Simulation summary

Crystal, Symmetry, Case, Method, Remark, Result
CSi3, R3m, -, PBE+D3, doubtful, density of states N(E) averaged over approximately E_F ± 0.4 eV 0.198 states/eV per atom
Mo3NbV2S12, -, 2D sheet, DFT-LDA, doubtful, density of states N(E) averaged over approximately E_F ± 0.4 eV 0.483 states/eV per atom
NaAgSc2Te2Se2, P4/mmm, "magnesium substitutional on silver, site fraction 1/4", r²SCAN, -, density of states N(E) averaged over approximately E_F ± 0.4 eV 0.220 states/eV per atom
FePtPdNi, Pmmm, -, LAK, -, density of states N(E) averaged over approximately E_F ± 0.4 eV 0.604 states/eV per atom; spin polarisation of the electronic states near the Fermi level -61.64 %; maximum spin magnetic moment on a single atom 3.531 μ_B
silver subfluoride (Ag2F), P-3m1, -, GGA-PBEsol, -, density of states N(E) averaged over approximately E_F ± 0.4 eV 0.121 states/eV per atom
Li3Mg3Ag2, Amm2, "Au substituting for Mg (site 1 of 2), 16.7% Au", GGA-PBEsol, -, density of states N(E) averaged over approximately E_F ± 0.4 eV 0.364 states/eV per atom
TaNb2N3, P-6m2, "Mo substituting for Ta, 1 in 4", GGA-PBEsol, -, density of states N(E) averaged over approximately E_F ± 0.4 eV 0.107 states/eV per atom
HfZr3Si3Ge, Pm, -, WC, -, density of states N(E) averaged over approximately E_F ± 0.4 eV 0.301 states/eV per atom
Fe2CoNiB2, Cm, -, SCAN, -, density of states N(E) averaged over approximately E_F ± 0.4 eV 0.512 states/eV per atom; spin polarisation of the electronic states near the Fermi level -54.67 %; maximum spin magnetic moment on a single atom 2.561 μ_B
IrO2, P4_2/mnm, -, r²SCAN+rVV10, -, density of states N(E) averaged over approximately E_F ± 0.4 eV 0.488 states/eV per atom
YSc5N6, P-3m1, "neutral nitrogen vacancy (site 2 of 3), 36-atom supercell", GGA-PBE, -, density of states N(E) averaged over approximately E_F ± 0.4 eV 0.132 states/eV per atom
WMoC, Pnc2, -, revPBE, -, density of states N(E) averaged over approximately E_F ± 0.4 eV 0.532 states/eV per atom
In2MnFeO6, P-6m2, "neutral indium vacancy, 30-atom supercell", GGA-PBE, not the ground state, density of states N(E) averaged over approximately E_F ± 0.4 eV 0.235 states/eV per atom; spin polarisation of the electronic states near the Fermi level 5.67 %; total magnetization of the cell 21.51 μ_B; maximum spin magnetic moment on a single atom 2.851 μ_B
HfSTe, P-6m2, "neutral Te vacancy, 24-atom cell", r²SCAN+rVV10, -, density of states N(E) averaged over approximately E_F ± 0.4 eV 0.495 states/eV per atom
AgCuIn4, I422, "magnesium substitutional on silver, 12.5% Mg doping", GGA-PBEsol, doubtful, density of states N(E) averaged over approximately E_F ± 0.4 eV 0.409 states/eV per atom
Heusler LiPd2Ge, Fm-3m, -, GGA-PBEsol, -, density of states N(E) averaged over approximately E_F ± 0.4 eV 0.460 states/eV per atom